{"compound": "KLa2CuS4", "space_group": "Cmcm", "method": "DFT (r2SCAN)", "mass density [g/cm3]": 4.09, "energy above the convex hull of competing phases [meV/atom]": -1, "atomization energy per atom [eV/atom]": 5.00}